crystal & space group & theory & energy of mixing ΔE$_{mix}$ (reference states: PbZr$_{3}$O$_{7}$ and PbHf$_{3}$O$_{7}$, both in space group P21/m) [meV atom⁻¹] \\
\hline
Hf$_{2}$O$_{7}$PbZr & No. 11 & SevenNet-l3i5+D3(BJ) (machine-learned potential) & -1.697 \\